Computed values

When NiDy3Ge2 (Pnma, orthorhombic) is calculated with r²SCAN (remark: 4f moments left out; the magnetic order is undecided), the maximum local magnetic moment is 0.08 Bohr magnetons, the saturation magnetic polarisation Js is 0.07 T and the magnitude of the spin polarization at the Fermi level is 9 %.
When the (100) facet of SnGeSeS (P21/m, monoclinic) is calculated with r²SCAN+rVV10, the surface energy γ is 0.23 J/m².
When MoY2O6 (Ccce, orthorhombic) (start: r²SCAN, carriers: holes) is calculated with G₀W₀@r²SCAN, the G₀W₀ quasiparticle hole mass in the direction of smallest mass is 1.19 m₀, the assured valence-band density of states effective mass in the G0W0 approximation is 4.61 m₀, the hole complexity factor (G0W0) is 9.9 and the assured G₀W₀ valence-band complexity factor is 4.5.
When GdB3O6 (R-3c, rhombohedral) is calculated with r²SCAN, the maximum local magnetic moment is 6.87 Bohr magnetons, the saturation magnetic polarisation Js is 0.00 T and the E(lowest non-FM order) − E(FM) is -1 meV per magnetic atom.
We ran r²SCAN on the (310) facet of Al4Ag4Ba (I422, tetragonal) and found that its WF is 3.77 eV.
We ran r²SCAN on Al3Zn5Ag3 (P3m1, trigonal) and found that its electrical resistivity of a square nanowire 8 nm wide at 300 K (r2SCAN) is 22.2 μΩ cm.
We ran r²SCAN on the (210) facet of Al2RuNi (Fm-3m, cubic) (no spin) and found that its surface energy γ is 2.47 J/m².
We ran r²SCAN on Ti9Ge4Si3 (I-42m, tetragonal) (spin-orbit: if heavy) and found that its phonon-limited resistivity at 300 K along the most conductive direction (r2SCAN, with any spin-orbit correction) is 30.28 μΩ cm, its r2SCAN electrical resistivity anisotropy ratio (max/min, including any SOC correction) is 4.23, its phonon contribution to the resistivity at 77 K from Ziman's formula with the r2SCAN functional and any spin-orbit coupling (SOC) correction is 6.90 μΩ cm, its d ln ρe-ph/dT at T = 300 K (r2SCAN, SOC-corrected where applicable) is 0.386 % per K, its Drude relaxation time at 300 K (r2SCAN, with any spin-orbit correction) is 19.7 fs and its ħω_p (r2SCAN, incl. any SOC correction) is 2.01 eV.
We ran r²SCAN on the (2-1-11) surface of Ta9Os8AuSn3Sb6 (P31m) (remark: may be polar) and found that its surface energy γ is 1.98 J/m².
We ran HSE on Mg3K6As4S13 (R3c, rhombohedral) and found that its calculated E_gap is 3.20 eV.
When AlSb (F-43m) is measured, the band gap is 1.63 eV (300 K, bulk). We ran HSE on AlSb (Cm, monoclinic) and found that its calculated E_gap is 0.78 eV.
When Al9Y2La (R-3m, rhombohedral) is calculated with r²SCAN, the phonon-limited resistivity at 300 K along the most conductive direction (r2SCAN, with any spin-orbit correction) is 30.53 μΩ cm.
We ran r²SCAN+rVV10 on the (110) surface of Zn2AsCl (I-42d) and found that its surface energy γ is 0.48 J/m².
We ran r²SCAN on the (010) facet of SnLaPb2NaSe5 (Cm, monoclinic) and found that its ionisation energy is 4.57 eV.
We ran r²SCAN on AlGaN2 (Pmc21, orthorhombic) and found that its shear modulus G is 122 GPa and its tensile modulus is 306 GPa.
We ran HSE on Bi2Mg2Ba (P-3m1, trigonal) and found that its calculated smallest valence-to-conduction band separation at the same k-point is 1.06 eV.
When D022 Al3Ti is calculated with r²SCAN, the intermediate-to-maximum principal plasma frequency ratio is 1, the solar absorptance αs (flat surface) is 47 %, the visible light transmission (VLT) at 10 nm film thickness is 15 %, the plasmonic quality factor −ε1/ε2 at 633 nm is 0.00, the optical reflectivity at a wavelength of 633 nm is 50 % and the polarised reflectance contrast ΔR at 633 nm is 10 points.
We ran HSE on Zn3Li6Ge3O4N4F4 (I-4, tetragonal) and found that its calculated E_gap is 4.04 eV.
When Nb3La2O9 (Imma, orthorhombic) is calculated with GGA-PBEsol, the net magnetization is 0.00 μ_B/atom.
We ran r²SCAN on stannite-type ZnCu2SiTe4 (temperature: 300) and found that its lattice contribution to the thermal conductivity at 300 K, maximized over direction (Boltzmann equation, r2SCAN functional) is 9.22 W/(m K), its r2SCAN-BTE orientationally averaged lattice thermal conductivity at 300 K in the isotopically pure limit is 8.81 W/(m K), its relative weight of four-phonon processes in the scattering of heat-conducting phonons at 300 K (r2SCAN Boltzmann transport) is 15.5 %, its thermal-conductivity-weighted median phonon mean free path at 300 K from r2SCAN BTE calculations is 142.4 nm, its κL along a at 300 K (BTE, r2SCAN) is 9.22 W/(m K) and its lattice thermal conductivity along the b axis at 300 K (BTE, r2SCAN) is 9.22 W/(m K).
When BiPtSb (P213, cubic) is calculated with r²SCAN+rVV10, the mean atomic volume is 24.0 Å³ per atom.
When the (103) facet of In2AuAgS4 (I-42m, tetragonal) is calculated with r²SCAN+rVV10 (remark: perhaps lowered by a distortion), the surface energy γ is 0.39 J/m².
When YBiO4 (P2/c) is calculated with AMSET without the carriers' screening of phonons (r²SCAN's bands fitted to HSE06's, with spin-orbit coupling), the polar optical phonon (POP) fraction of intrinsic hole scattering at 600 K is 98 %, the AMSET p-type PF_best/PF_worst at 600 K and the optimal doping for the best axis is 2.6, the maximum p-type power factor along the best axis at 600 K from AMSET is 2.1 μW/(cm K²), the σ (p = 10¹⁹ cm⁻³, 600 K, AMSET) is 1 S/cm and the μp from AMSET at 600 K and 10¹⁹ holes/cm³ is 0.0 cm² V⁻¹ s⁻¹.
When MnYCsSe3 (Cmcm, orthorhombic) is calculated with HSE, the calculated smallest valence-to-conduction band separation at the same k-point is 3.03 eV.